Simulation summary

Formula & Symmetry & Theory & Result \\
\hline
LiWF6 & P-1 & r2SCAN+U & average Bader volume per Li atom 2.9 Å³; average Bader volume per W atom 9.4 Å³; average Bader volume per F atom 15.0 Å³ \\
Ca3Ni2 & R-3 & r2SCAN & width of the photon-energy range with hyperbolic dispersion 0.00 eV; average interband ε₂ between 800 and 2500 nm 34 \\
InGa2Sn2 & I4/mmm & r2SCAN & mean atomic volume 25.4 Å³/atom \\
Li6OsO6 & R-3 & r2SCAN & Os spin moment magnitude (with SOC) 0.84 Bohr magnetons \\
silver(III) oxide (Ag2O3) & Fdd2 & r2SCAN & elastic stiffness C11 197 GPa; elastic stiffness C12 73.3 GPa; elastic stiffness C13 73.4 GPa; elastic stiffness C22 202 GPa; elastic stiffness C23 85.3 GPa; elastic stiffness C33 85.1 GPa \\
YPd3Al2 & P6/mmm & r2SCAN & minimum Pd–Al interatomic distance 2.53 Å; minimum Y–Al interatomic distance 3.20 Å \\
HgCd3O4 & Pmn21 & r2SCAN & reflectivity at 450 nm 14 %; reflectivity at 550 nm 15 %; reflectivity at 633 nm 16 %; reflectivity at 650 nm 16 % \\
AgAu3Zn5 & P63/mcm & r2SCAN & average interband ε₂ between 800 and 2500 nm 73 \\
Zr3In & I4/mmm & r2SCAN & ε″ (interband, 0.5 eV) 63; ε″ (interband, 0.75 eV) 52; ε″ (interband, 1 eV) 41; ε″ (interband, 1.25 eV) 32; ε″ (interband, 1.5 eV) 23; ε″ (interband, 2 eV) 23 \\
CaGdNi2P2 & P63/mmc & r2SCAN & average interband ε₂ between 800 and 2500 nm 21 \\
Li4AlOsO6 & C2 & HSE06 & calculated Eg^dir 2.90 eV \\
ScAg5Zn2 & Amm2 & r2SCAN & reflectivity at 450 nm 57 %; reflectivity at 550 nm 60 %; reflectivity at 633 nm 62 %; reflectivity at 650 nm 64 % \\
C2H8Cl3MnN & P21/c & r2SCAN+rVV10 & highest spin moment in any atom-centred sphere 4.40 Bohr magnetons; total energy of the lowest non-AM ordering minus that of the lowest AM ordering -0.1 meV per magnetic atom \\
Ca2Al(OH)6Br·2H2O & P-1 & r2SCAN+rVV10 & in-plane electron effective mass 0.46 m₀; me* (DOS) 0.50 m₀; effective density of states at the conduction band edge at room temperature 8.9e+18 cm⁻³; energy of the next conduction band above the lowest one 2.62 eV; effective hole mass 8.4 m₀; in-plane hole effective mass m*h,∥ 6.6 m₀ \\
tellurium trioxide (TeO3) & P6322 & r2SCAN shifted to the HSE06 gap & calculated absorption onset relative to the band gap 0.28 eV; optical absorption edge at 10 μm⁻¹ (direct transitions only) 4.21 eV; direct absorption coefficient at 589 nm 0.33 per μm; ideal solar cell efficiency η (thickness L = 0.5 μm, direct absorption) 16.7 % \\
MgZnAl6 & Amm2 & r2SCAN & worst-axis resistivity scaling figure of merit ρ0 × λ 7.17 ×10⁻¹⁶ Ω m² \\